Computed values

Calculations on SiGe oxide etching by acid hydrolysis with H₃O⁺(aq) (cluster GeF₃-OSiH₃, Ge-O bond broken) (3 further explicit waters, etchant at 1 mol/L, associative path) with B3LYP-D4/C-PCM (remark: this method missed its lab check) yield a Gibbs energy rise at 25 °C (between the two points that set ωB97M-V's barrier) of 45.4 kJ/mol. Calculations on HF-induced cleavage of the Si-C bond of SiF₃-CH₂NH₂ in water (cluster model of an as-deposited or plasma-treated low-k film) (3 further explicit waters, etchant at 1 mol/L, associative path) with B3LYP-D4/C-PCM (remark: this method missed its lab check) yield a Gibbs energy rise at 25 °C (between the two points that set ωB97M-V's barrier) of 133.1 kJ/mol. With B3LYP-D4/C-PCM, we obtain for Si–N bond cleavage in the silicon nitride cluster model Si(NHSiH₃)(NH₂)₂-NH₂ by HF with HCl in aqueous solution (3 further explicit waters, etchant at 1 mol/L, its parts already together, associative path) (remark: this method missed its lab check; ωB97M-V's Si-N barriers are far below those from measured etch rates) a Gibbs energy rise at 25 °C (between the two points that set ωB97M-V's barrier) of 27.3 kJ/mol. With B3LYP-D4/C-PCM, we obtain for the reaction of H₂O₂ with SiF₃–OSi(OH)₃ (model compound for SiO₂) in water that cleaves the Si–O linkage but not the reagent's O–O bond (3 further explicit waters, etchant at 1 mol/L, associative path) (remark: this method missed its lab check) a Gibbs energy rise at 25 °C (between the two points that set ωB97M-V's barrier) of 52.0 kJ/mol. Calculations on the oxidation by aqueous Cl₂ of the Si–Si bond in silicon modeled as a Si(SiH₃)(OH)₂–SiH₃ cluster (3 further explicit waters, etchant at 1 mol/L, one-step oxidation) with B3LYP-D4/C-PCM (remark: this method missed its lab check) yield a Gibbs energy rise at 25 °C (between the two points that set ωB97M-V's barrier) of 50.3 kJ/mol. With B3LYP-D4/C-PCM, we obtain for hydrolysis of the Si-N bond of Si(NH₂)₂-NH in ring Si(NH₂)₂NH(SiH₂NH)₃, a cluster model of silicon nitride, in water (3 further explicit waters, in pure water, associative path) (remark: this method missed its lab check; ωB97M-V's Si-N barriers are far below those from measured etch rates) a Gibbs energy rise at 25 °C (between the two points that set ωB97M-V's barrier) of 79.6 kJ/mol. Calculations on the aqueous cleavage of the Ge-Ge bond of Ge(OH)-Ge at a corner of a ten-atom cage cut from germanium and capped with H, as on a (111) face (a cluster model of germanium) by HF (3 further explicit waters, etchant at 1 mol/L, associative path) with B3LYP-D4/C-PCM (remark: this method missed its lab check; rough, as its top isn't a saddle; ωB97M-V's barriers for Ge and SiGe are far above those from measured etch rates) yield a Gibbs energy rise at 25 °C (between the two points that set ωB97M-V's barrier) of 138.0 kJ/mol. With B3LYP-D4/C-PCM, we obtain for W-O bond breaking by F⁻(aq) in WO₃ modeled as a WO₂(OH)-OWO₂OH cluster (4 further explicit waters, etchant at 1 mol/L, a path on which the metal first binds the new group) (remark: this method missed its lab check; the metal has fewer neighbors than in many solids, so may react far more easily than its film; the metal may hold too few waters; ωB97M-V's barriers on metals are below measured ones; forms with a further bridge, which can be much lower, were left out) a Gibbs energy rise at 25 °C (between the two points that set ωB97M-V's barrier) of 24.3 kJ/mol. Calculations on the aqueous cleavage of the Si-C bond of Si(OSiH3)2(OH)-CH3 (a cluster model of a low-k organosilicate) by two HF (3 further explicit waters, etchant at 1 mol/L, its parts already together, associative path) with B3LYP-D4/C-PCM (remark: this method missed its lab check) yield a Gibbs energy rise at 25 °C (between the two points that set ωB97M-V's barrier) of 192.0 kJ/mol. Calculations on NH₃-assisted hydrolysis of the Si–O bond at Si(OH)₂-O in ring Si(OH)₂O(SiH₂O)₂, a cluster model of strained SiO₂, in aqueous solution (3 further explicit waters, etchant at 1 mol/L, associative path) with B3LYP-D4/C-PCM (remark: this method missed its lab check) yield a Gibbs energy rise at 25 °C (between the two points that set ωB97M-V's barrier) of 45.5 kJ/mol. With B3LYP-D4/C-PCM, we obtain for SiH₂(GeH₃)-H + NH₂O⁻ (aqueous Si-H cleavage, SiGe cluster model) (3 further explicit waters, etchant at 1 mol/L, associative path) (remark: this method missed its lab check) a Gibbs energy rise at 25 °C (between the two points that set ωB97M-V's barrier) of 80.6 kJ/mol. Calculations on the cleavage of the Si-H bond of SiH₂(GeH₃)-H (a cluster model of SiGe) by OH⁻ with N(CH₃)₄⁺ in aqueous solution (3 further explicit waters, etchant at 1 mol/L, its parts already together, associative path) with B3LYP-D4/C-PCM (remark: this method missed its lab check) yield a Gibbs energy rise at 25 °C (between the two points that set ωB97M-V's barrier) of 94.0 kJ/mol.